With DFT (PBEsol), we obtain for ScAlP2 (space group P3m1) a lowest optical phonon at the zone centre (negative if imaginary) of 66.89 cm⁻¹, a mean lattice thermal conductivity at 300 K of 8.037 W/(m K), a lattice thermal conductivity across the c axis at 300 K of 9.492 W/(m K), a lattice thermal conductivity along the c axis at 300 K of 5.126 W/(m K) and a mean lattice thermal conductivity at 300 K with a single isotope of each element of 8.037 W/(m K).
Calculations on cubic TaWMoRu (space group F-43m) with DFT (PBEsol) yield a lowest optical phonon at the zone centre (negative if imaginary) of 121.9 cm⁻¹, an electron-phonon coupling constant λ of 0.999 and an electrons' mean free path at 300 K of 2.954 nm.